clean (110) face of InSb, reaction Ga(CH3)3(g) → Ga(CH3)2* + CH3* (dissociative adsorption; Ga(CH3)2 goes to the Sb atom and CH3 to the In atom) at two bonded surface atoms (bare In and bare Sb), 1.80 nm² simulation cell; r²SCAN+rVV10; transition-state interatomic distance of the Ga–Sb bond made in the reaction 2.66 Å; transition-state interatomic distance of the C–In bond made in the reaction 2.26 Å; TS bond length of the Ga–C bond that is cleaved 2.69 Å; lower bound on ν‡ (imaginary mode, absolute value) 46 cm-1